DFT results

| Crystal | Symmetry | Case | Method | Carbon–carbon bond distance in the defect centre [angstrom] |
|---|---|---|---|---|
| 4H-SiC | P63mc | As on Si's site next to interstitial C, 4H polytype, charge -1, C1 symmetry | HSE06 at r²SCAN's lattice | 1.452 |